According to LDA, beta-Al2TiO5 (Cmcm) has a calculated E_g (direct) of 3.219 eV. At the GW (G₀W₀@PBE) level, rhombohedral CuK5Sb2 (#166) shows a calculated E_g (direct) of 1.636 eV. At the PBEsol level, tetragonal ordered Mg0.5Hg0.25Zn0.25S (#115) shows a calculated E_g (direct) of 1.578 eV. According to HSE06, orthorhombic Al4NP2As (#25) (+1% uniaxial strain along [001]) has a calculated E_g (direct) of 1.486 eV.